First-principles data

According to ωB97M-V//ωB97X-D3(BJ), the gas-phase abstraction Ru(CH2CHCHCH2)(PhEt) + H → Ru(cyclo[C(CHCH3)CHCHCHCHCH])(CH2CHCHCH2) + H2 (PhEt: ethylbenzene) (remark: this method missed its lab check on activation energies) has an activation enthalpy at 298 K (from separated reactants, doublet path) of 21.0 kJ/mol. According to r2SCAN+rVV10, one H2O molecule in amorphous SiO2 with one OH group to six Si (modelled as Si36O75H6) (at one cell's lowest site, centred 1.99 Å from the nearest atom of the undisturbed glass, closest contact O to H 1.74 Å) (remark: not checked against measurements; the glass is a bond-switching model) has a solution energy (from the free gas, negative if bound) of -0.79 eV and a zero-point correction to the solution energy of 0.12 eV. At the r²SCAN level, Al-doped tetragonal (P42/nmc) HfO<sub>2</sub> with Al on 6.25% of cation sites and compensating vacancies on 1.56% of O sites (Hf<sub>30</sub>Al<sub>2</sub>O<sub>63</sub> SQS supercell, one configuration, matched to the polar phase's (001) plane at -1% biaxial strain, own lowest-energy orientation) (remark: the same calculation in r2SCAN+rVV10 missed its lab check; the tetragonal cell is distorted, and is tetragonal only on average) shows an energy relative to the polar Pca21 film of 25.4 meV per formula unit. According to r²SCAN, an Al atom dissolved interstitially in amorphous ZrO<sub>2</sub> (net charge +3, Fermi energy at midgap, cell average over ground-state sites) (remark: not checked against measurements; a learned potential made the glass) has a solution energy (against bulk Al) of -4.38 eV and a solution energy (against a free Al atom) of -7.97 eV.